Computed values

CuLi2As in P63/mmc; HSE; calculated band gap 0.00 eV